Within GGA-PBEsol, Al replacing Co in CoCuPdSn [#156] (1-in-9 replacement) is found to have a density of states N(E) averaged over approximately E<sub>F</sub> ± 0.4 eV of 0.869 states/eV per atom.
Within r²SCAN, W substituting for Mo (next to 12 Al) in TiMo2Al8 [Cm] (1 in 10) is found to have a density of states N(E) averaged over approximately E<sub>F</sub> ± 0.4 eV of 0.405 states/eV per atom.
Within r2SCAN+rVV10, Pb replacing Ag in AgLa<sub>4</sub>Pt<sub>3</sub> [#25] (1-in-4 replacement) is found to have a density of states N(E) averaged over approximately E<sub>F</sub> ± 0.4 eV of 0.732 states/eV per atom.
Ni<sub>4</sub>W [#87] was studied in LDA, where its density of states N(E) averaged over approximately E<sub>F</sub> ± 0.4 eV equals 0.994 states/eV per atom.
Ga replacing Au in Au<sub>4</sub>Mg<sub>2</sub>PdZn [#123] (1-in-16 replacement) was studied in GGA-PBEsol (remark: doubtful), where its density of states N(E) averaged over approximately E<sub>F</sub> ± 0.4 eV equals 0.290 states/eV per atom.
Within GGA-PBEsol, Sb replacing Al in AlCNb<sub>2</sub> MAX phase [#194] (1-in-8 replacement) is found to have a density of states N(E) averaged over approximately E<sub>F</sub> ± 0.4 eV of 0.382 states/eV per atom.
Within r2SCAN+D3(BJ), Hf<sub>2</sub>S<sub>5</sub>SnTe [#156] is found to have a density of states N(E) averaged over approximately E<sub>F</sub> ± 0.4 eV of 0.126 states/eV per atom.
Pb replacing Mg in InLa<sub>2</sub>MgN [#123] (1-in-6 replacement) was studied in MS1, where its density of states N(E) averaged over approximately E<sub>F</sub> ± 0.4 eV equals 0.381 states/eV per atom.
A neutral vacant Ga site in BaGa<sub>2</sub>Pd<sub>3</sub> [#191] (36 atoms per supercell) was studied in r2SCAN+SOC, where its density of states N(E) averaged over approximately E<sub>F</sub> ± 0.4 eV equals 0.309 states/eV per atom.
Within r2SCAN+SOC, a neutral Ba vacancy in BaPt4In [F-43m] (24-atom cell) is found to have a density of states N(E) averaged over approximately E<sub>F</sub> ± 0.4 eV of 0.619 states/eV per atom.
Within GGA-PBEsol, a neutral Ti vacancy in CrTi2ZrN4 [I4/mmm] (32-atom cell) is found to have a density of states N(E) averaged over approximately E<sub>F</sub> ± 0.4 eV of 0.408 states/eV per atom, a spin polarization near the Fermi level of 7.43 %, a total magnetization of the cell of 9.161 μB and a maximum spin magnetic moment on a single atom of 1.970 μB.
Within HSE12s, LaMn4Al8 [C2/m] (remark: not the ground state) is found to have a density of states N(E) averaged over approximately E<sub>F</sub> ± 0.4 eV of 0.333 states/eV per atom, a spin polarization near the Fermi level of -28.98 % and a maximum spin magnetic moment on a single atom of 4.218 μB.
Bi replacing Sn in GeSi<sub>2</sub>Sn [#44] (1-in-8 replacement) was studied in r²SCAN, where its density of states N(E) averaged over approximately E<sub>F</sub> ± 0.4 eV equals 0.167 states/eV per atom.
Within LDA, Ga replacing B in BCr<sub>2</sub> [#140] (1-in-8 replacement) is found to have a density of states N(E) averaged over approximately E<sub>F</sub> ± 0.4 eV of 0.888 states/eV per atom.
A neutral vacant Ag site in AgAlCaY [#216] (32 atoms per supercell) was studied in HSE12, where its density of states N(E) averaged over approximately E<sub>F</sub> ± 0.4 eV equals 0.413 states/eV per atom.
A neutral vacant O site (next to 1 Ta and 2 V) in O<sub>4</sub>TaV [#13] (24 atoms per supercell) was studied in GGA-PBEsol, where its density of states N(E) averaged over approximately E<sub>F</sub> ± 0.4 eV equals 0.471 states/eV per atom, its spin polarization near the Fermi level equals 86.54 %, its total magnetization of the cell equals 8 μB and its maximum spin magnetic moment on a single atom equals 1.563 μB.
Pd<sub>2</sub>V<sub>3</sub> [#139] was studied in GGA-PBEsol, where its density of states N(E) averaged over approximately E<sub>F</sub> ± 0.4 eV equals 0.893 states/eV per atom.
Within LDA, Mo substituting for Fe in CaRuFeSi2 [I-4m2] (1 in 5) is found to have a density of states N(E) averaged over approximately E<sub>F</sub> ± 0.4 eV of 0.774 states/eV per atom.
Within HSE, FeMnP<sub>2</sub>Zr [#119] is found to have a density of states N(E) averaged over approximately E<sub>F</sub> ± 0.4 eV of 0.303 states/eV per atom.
GePd<sub>4</sub>Se<sub>8</sub> [#166] was studied in vdW-DF-C09, where its density of states N(E) averaged over approximately E<sub>F</sub> ± 0.4 eV equals 0.458 states/eV per atom.
Within r2SCAN-L, C<sub>8</sub>NbSi<sub>7</sub> [#115] is found to have a density of states N(E) averaged over approximately E<sub>F</sub> ± 0.4 eV of 0.276 states/eV per atom.
Within r2SCAN+D3(BJ)-ATM+SOC, Ta replacing vanadium (next to 8 Mo and 6 V) in MoV [#59] (6.25% Ta substitution) is found to have a density of states N(E) averaged over approximately E<sub>F</sub> ± 0.4 eV of 0.820 states/eV per atom.
Neutral antisite Ir on the Al sublattice in Al<sub>4</sub>CaIrSi<sub>2</sub> [#123] (32 atoms per supercell) was studied in r2SCAN+SOC, where its density of states N(E) averaged over approximately E<sub>F</sub> ± 0.4 eV equals 0.253 states/eV per atom.
I replacing Cl (next to 1 Cu) in Cl<sub>6</sub>Cs<sub>2</sub>CuPd [#139] (1-in-24 replacement) was studied in LDA, where its density of states N(E) averaged over approximately E<sub>F</sub> ± 0.4 eV equals 0.403 states/eV per atom.